First-principles data

- ordered In0.75Al0.25P0.75As0.25 (space group No. 39): HSE06@PBE calculated band gap 1.64 eV